Computed values

Si(111), with one H on each top Si atom, etch step (*Si)SiH(OH)2 + HF(g) → *SiH + SiHF(OH)2(g) (HF breaking the last Si-Si back bond), 1.15 nm² cell by HSE06-D3(BJ)//r2SCAN+rVV10 (remark: r2SCAN+rVV10 missed its lab check on barriers) → activation barrier (from the adsorbed state) 1.68 eV, transition-state energy (relative to the separated reactants) 1.24 eV, reverse barrier (from the adsorbed products) 2.64 eV
NiAs-type SnCu, crystal structure from r2SCAN by r2SCAN + Boltzmann transport with a constant mean free path (remark: not checked against measurements) → transverse orbital magnetoresistance Δρ/ρ (averaged over three axes, with field times mean free path at 100 T nm) 1.1 %, transverse orbital magnetoresistance Δρ/ρ (averaged over three axes, with field times mean free path at 1000 T nm) 31 %, longitudinal orbital magnetoresistance Δρ/ρ (averaged over three axes, with field times mean free path at 100 T nm) 0.56 %, longitudinal orbital magnetoresistance Δρ/ρ (averaged over three axes, with field times mean free path at 1000 T nm) 15 %
the gas-phase reaction CoCp2 + H2 → CoCpH + CpH by transition-state theory on CCSD(T)//PBE0-D3(BJ) (remark: not checked against measurements; the saddle lies below the separated products; a ground state's spin is unsure; a large T1 diagnostic; the products need a change of spin; oxidative addition wasn't searched) → log10 of the rate per molecule in s⁻¹ under 100 Pa of the co-reactant (200 °C) -13.2, log10 of the rate per molecule in s⁻¹ under 100 Pa of the co-reactant (300 °C) -10.1, log10 of the rate per molecule in s⁻¹ under 100 Pa of the co-reactant (400 °C) -8.0
gaseous W((CH3)3CN)2(N(CH3)2)2, 10 Pa in 100 Pa N2 by unimolecular rate theory on r2SCAN-D4//PBE0-D3(BJ) (remark: the same calculation in ωB97M-V missed its lab check on main-group rates) → log10 of an upper bound on the total one-step unimolecular decomposition rate in s⁻¹ (100 °C) -15.7, log10 of an upper bound on the total one-step unimolecular decomposition rate in s⁻¹ (200 °C) -8.5, log10 of an upper bound on the total one-step unimolecular decomposition rate in s⁻¹ (300 °C) -3.6, log10 of an upper bound on the total one-step unimolecular decomposition rate in s⁻¹ (400 °C) -0.1, temperature at which an upper bound on the total one-step unimolecular decomposition rate reaches 0.01 s⁻¹ 340 °C
a-In-Ga-Zn-O (In:Ga:Zn = 2:2:1) containing an H_i defect by DD-PBE0 (remark: a learned potential made the glass; not checked against measurements; some of its traps are shallow in r2SCAN, and may ionise in a larger cell) → standard deviation over sites of the energy as a hydroxyl beside two trapped electrons less that as a hydride (charge -1) 0.38 eV
decomposition of chemisorbed or physisorbed SiCl3CH2CHCH2 to surface-bound SiCl2CH2CHCH2 and Cl on Co/Si-terminated CoSi(100) by RPBE//rev-vdW-DF2 (remark: not checked against measurements; an adsorbed state has a lower form, perhaps behind a barrier) → reaction energy (each species adsorbed separately) -1.03 eV
bare monoclinic WO3(001), ordered monolayer of the carboxylic acid C12H24O3 (R-COOH → RCOO* + H*, R = 11-hydroxyundecyl, H* on a surface anion), 3.69 molecules per nm², 2 per cell by BEEF-vdW on rev-vdW-DF2 geometries (remark: not checked against measurements; protons moved, so the layer isn't quite the equation's product) → reaction energy per molecule (from the uncoated surface and the gas, negative if favourable) -1.68 eV
non-crystalline SiO2 with 4.1 surface OH groups per square nanometer, reaction O-H* + Ru(EtCp)2 → O-Ru(EtCp)* + EtCpH (Ru(EtCp)2 = bis(ethylcyclopentadienyl)ruthenium) at a full inhibitor layer of hexamethyldisilazane (bound by SiMe3(NHSiMe3) + H* → SiC3H9* + SiC3H11N; 2.8 per nm²), 1.45 nm² surface unit cell, gas-phase pressure of 10 Pa by transition-state theory on rev-vdW-DF2//r2SCAN+rVV10 (remark: not checked against measurements; from a constrained structure, not a true saddle; one patch of a glass that a learned potential made; the final products' energy is unknown; the slab has a lower form; with estimated vibrations) → log10 of the net rate per site in s⁻¹, ignoring competing reactions (150 °C) -63.9, log10 of the net rate per site in s⁻¹, ignoring competing reactions (250 °C) -52.3, log10 of the net rate per site in s⁻¹, ignoring competing reactions (350 °C) -44.4
wurtzite AlN with Zn on 8.33% of the cation sites and Sn on 8.33% of the cation sites, stress-free, one quasi-random Al40Zn4Sn4N48 cell by DFT-HSE06 (remark: the same calculation in r2SCAN+rVV10 missed its lab check) → electromechanical coupling kt² 7.2 %
GaN(0001) (initially 0.75 ML OH + 0.25 ML H2O filling the Ga top sites) with 8.6 Cl atoms per nm² in place of OH, lateral cell area of 1.05 nm² by HSE06//r2SCAN+rVV10 (remark: a rebuilt layer, which a real surface needn't reach; the polar slab has an unscreened field; the starting surface has a lower form) → shift of the vacuum level from the unmodified surface (against the potential deep in the slab) 1.11 eV
wurtzite AlN (P63mc), vacancy of N, charge -1, atom: N with 4 Al at 1.84 to 1.90 Å, 3.3 Å from the defect by DFT-r2SCAN (remark: the ground state's spin is unsure; leaves out electrons in basins with no nucleus) → Bader charge of N (ground state) -2.43 e, change in the Bader charge of N (from the perfect crystal) -0.03 e
stepped (0001) surface of 4H-SiC (bilayer step height), all other surface sites capped by H, reaction AlCl3(g) → AlCl2* + Cl* (dissociative adsorption; AlCl2 goes to the C atom and Cl to the Si atom) at an atom of a step's edge and the lower terrace's nearest (bare C and bare Si), 2.62 nm² slab cell by RPBE//r2SCAN+rVV10 (remark: not checked against measurements) → adsorption energy before reaction (negative if bound) -2.30 eV
diamond(111), with one H on each top C atom, reaction C-H* + HfCl4 → C-HfCl3* + HCl (ligand exchange on a hydrogen-ended surface), 0.88 nm² slab cell by RPBE//r2SCAN+rVV10 (remark: not checked against measurements) → activation barrier (from the adsorbed state) 4.51 eV, transition-state energy (relative to the separated reactants) 4.72 eV, reverse barrier (from the adsorbed products) 1.44 eV, overall barrier (largest rise from any state to a later one, desorption included) 4.72 eV
amorphous phase of InGaZnO4 (3 K/ps quench), O atom (neighbours Zn at 1.87 Å (which has 4 O), Ga at 1.90 Å (5 O), In at 2.12 Å (6 O)), undefected host, quenched structure no. 3, broadening width 1 eV, energies corrected to reproduce the experimental peak in ZnO by LAK with a full core hole on r2SCAN geometries (remark: not checked against measurements; a learned potential made the glass) → peak cross-section of the O K-edge absorption (1st of 4 peaks) 1.04 Mb, peak cross-section of the O K-edge absorption (2nd of 4 peaks) 0.73 Mb, peak cross-section of the O K-edge absorption (3rd of 4 peaks) 0.50 Mb, peak cross-section of the O K-edge absorption (4th of 4 peaks) 0.50 Mb
V_O centre in the near-interface region of Al2O3 on cation-terminated In0.5Ga0.5As(001), 0.1 Å into the In0.5Ga0.5As from interface 1, the upper cation-terminated (001) face of In0.5Ga0.5As against Al2O3, total charge +2, reaction: H in the O vacancy + H on a nearby anion → the vacancy + H2 by r2SCAN + harmonic transition-state theory (remark: one path at one site in one model; the products have a lower arrangement; only H's modes are counted, with one too many at the saddle; no tunnelling; not checked against measurements) → kinetic isotope effect on the reverse rate, hydrogen over deuterium (at 125 °C) 1.4, kinetic isotope effect on the reverse rate, hydrogen over deuterium (at 400 °C) 1.3
non-crystalline Ta2O5 with 4.7 surface OH groups per square nanometer, reaction HfCp2Cl2 → HfC10H10Cl* + Cl* (HfCp2Cl2 = dichlorobis(cyclopentadienyl)hafnium), lateral cell area: 1.27 nm² by r2SCAN+rVV10 (remark: not checked against measurements; one patch of a glass that a learned potential made; other bonds change too; the slab has a lower form) → reaction energy (from the separated reactants to the adsorbed products) -1.70 eV
gas-phase dissociative ionization e⁻ + Ir(acac)(C4H6) → Ir(acac)⁺ + 1,3-C4H6 + 2 e⁻, acac: acetylacetonato, ligand: butadiene by ωB97M-V//ωB97X-D3(BJ) (remark: not checked against measurements; includes a large, rough spin-orbit shift) → thermochemical threshold energy at 0 K 10.84 eV
an isolated pair of neutral Ar and Ba atoms, lowest electronic state found, relative to the separate atoms by scalar-relativistic r2SCAN (remark: not checked against measurements) → interaction energy (1.2 Å apart) 91.83 eV, interaction energy (1.3 Å apart) 65.04 eV, interaction energy (1.4 Å apart) 46.84 eV, interaction energy (1.5 Å apart) 33.91 eV, interaction energy (1.6 Å apart) 24.40 eV, interaction energy (1.8 Å apart) 12.75 eV
ZnNi2La2 (Immm, orthorhombic), crystal structure from r²SCAN, cell edges a, b, c in order of increasing length by DFT-HSE06 → ballistic conductance per area (across the (001) plane) 0.292 ×10¹⁵ S/m², ballistic conductance per area (across the (100) plane) 0.497 ×10¹⁵ S/m², ballistic conductance per area (across the (010) plane) 0.455 ×10¹⁵ S/m², ballistic conductance per area (across the (110) plane) 0.462 ×10¹⁵ S/m², ballistic conductance per area (across the (101) plane) 0.466 ×10¹⁵ S/m², ballistic conductance per area (across the (011) plane) 0.422 ×10¹⁵ S/m²
dititanium nitride (P42/mnm, tetragonal), H hopping between interstitial positions, at the top of the highest barrier on the 3D diffusion pathway, 4 Ti and 2 N neighboring H by DFT-r2SCAN → Bader charge of H -0.65 e, Bader volume of H 4.6 Å³
gaseous Sn(CH3)4 by ωB97X-D3(BJ) → dipole moment 0.00 D
monoclinic hafnium oxide, In-for-Hf substitution, charge 0, spin 1/2, about C1 symmetry, nucleus: O with 3 Hf at 2.16 to 2.25 Å and 1 In at 2.22 Å, 2.62 Å from the atom with the most spin by r2SCAN on HSE06 geometries (remark: a lower, rearranged state exists; in a test radical the isotropic part was over 25% off the all-electron value) → isotropic ¹⁷O hyperfine coupling a -1.63 MHz, axial ¹⁷O hyperfine coupling b (A∥ = a + 2b) -4.12 MHz
amorphous In-Ga-Zn oxide (In:Ga:Zn = 4:2:3), Ga atom (neighbours O at 1.81, 1.83, 1.84 and 1.90 Å; nearest metal Zn at 3.05 Å), defect-free, quenched sample 1 by DFT-r2SCAN (remark: not checked against measurements; a learned potential made the glass) → initial-state Ga 1s binding-energy shift (relative to its element's mean in the defect-free film) -0.34 eV
polar o-HfO2 with 18.8% of the cations replaced by Lu and 4.69% of the O sites left vacant as compensation, cell relaxed to zero stress, single Hf26Lu6O61 SQS, all units switched together via the tetragonal structure by r2SCAN+rVV10 (remark: not checked against measurements; the polar phase is strongly distorted; a more distorted form of the stress-free polar phase is lower; the tetragonal structure is distorted; the reversed state isn't stable) → barrier to reach the tetragonal phase 20.4 meV per formula unit
orthorhombic (Pca2_1) Hf0.5Zr0.5O2(001) ferroelectric capacitor with W(110) electrodes at zero bias, 8 cation planes thick, ordered alloy, bcc W strained to fit the film, abrupt single-domain model, polarization counted from cubic fluorite, planes counted from the interface that the polarization points away from by r2SCAN+rVV10 (remark: not checked against measurements) → density of states at the Fermi level in cation plane 7 0.0085 per eV per cation, density of states at the Fermi level in cation plane 8 0.21 per eV per cation
clean (110) surface of InP, Hf atom (in Cl3Hf; bonded to 3 Cl, and to P of the surface) of the adsorbed product of the step HfCl4 → HfCl3* + Cl*, adsorption density 0.68 nm⁻² by PBEsol ΔSCF on r2SCAN+rVV10 geometries (remark: its lab check passed, but had no case like this; its calibration, in a metal, may not carry over; the product may have lower forms; less sure, as electrons probably drifted into a level that the hole pulls down; less sure for a transition metal in a compound) → core-level Hf 4f7/2 binding energy (from the vacuum level of the adsorbate-free surface, calibrated to one measured line) 21.71 eV
two-atom system of uncharged Zn and Bi in free space, lowest-energy electronic state found by scalar-relativistic r2SCAN → energy of the next electron configuration found above the lowest (2.8 Å apart) 0.76 eV
the aqueous conversion of [Ti(C6H4NO2)(OH)3(H2O)] (distorted octahedral, singlet, ligand bound by 1 carboxyl O and 1 ring N) to [Ti(C6H4NO2)(OH)3] (trigonal bipyramidal, singlet, ligand bound by 1 carboxyl O and 1 ring N), balanced by liquid water; ligand, in any protonation state: picolinate by r2SCAN-D4/SMD//B3LYP-D4 with no outer waters (remark: not checked against measurements) → standard Gibbs energy change at 25 °C 5.7 kJ/mol
gaseous P(SiH3)3⁺, doublet, cation of: tris(silyl)phosphine by ωB97X-D3(BJ) → Hirshfeld charge on the P atom 0.11 e, Hirshfeld charge on each silyl ligand 0.30 e, Hirshfeld spin population on the P atom 0.76, Hirshfeld spin population on each silyl ligand 0.08
Al(acac)(CH3)2 adsorbed on Al-terminated RuAl(100), acac: acetylacetonate by optB88-vdW//rev-vdW-DF2 (remark: the same calculation in rev-vdW-DF2 missed its lab check on binding energies) → harmonic free energy of adsorption at 10 Pa (200 °C) -1.24 eV, harmonic free energy of adsorption at 10 Pa (300 °C) -0.91 eV, harmonic free energy of adsorption at 10 Pa (400 °C) -0.58 eV
the gas-phase reaction MoO(NEt2)4 → MoO(NEt2)3 + NEt2 by a collision-limit estimate on ωB97M-V//PBE0-D3(BJ) (remark: not checked against measurements) → log10 of an upper bound on the high-pressure rate constant in s⁻¹ (200 °C) 8.5, log10 of an upper bound on the high-pressure rate constant in s⁻¹ (300 °C) 10.9, log10 of an upper bound on the high-pressure rate constant in s⁻¹ (400 °C) 12.5
Al–O bond cleavage in Al(OH)2(H2O)-OAl(OH)2(H2O) (a cluster model of Al2O3) by H3PO4 in aqueous solution, with 3 extra explicit water molecules and 1 M etchant, route where the new group first attaches to the metal by ωB97M-V/SMD//B3LYP-D4 (remark: this method missed its lab check; includes the metal's uptake of water; the metal may hold too few waters; forms with a further bridge, which can be much lower, were left out) → electronic energy of the reactant complex relative to the separated reactants -107.9 kJ/mol, electronic energy of the first transition state relative to the separated reactants (Al-O forms) -73.3 kJ/mol, electronic energy of the intermediate relative to the separated reactants (with the bond whole and a new group other than water on the metal) -149.3 kJ/mol, electronic energy of the second transition state relative to the separated reactants (Al-O breaks) -92.2 kJ/mol, electronic energy of the product complex relative to the separated reactants -110.9 kJ/mol